First-principles data

| Formula | Symmetry | System | Method | Remark | Result |
|---|---|---|---|---|---|
| V3SiC | Pnma | (001) facet, 11.1 Å thin film | HSE | doubtful: the k-mesh, or the interpolation on it, may be too coarse | work function 4.19 eV |
| Mg2CuGaSe4 | I-42m | As substituting for Se, 1 in 20 | r²SCAN | - | net spin moment of the cell 1 μB; largest spin moment on one atom 0.251 μB |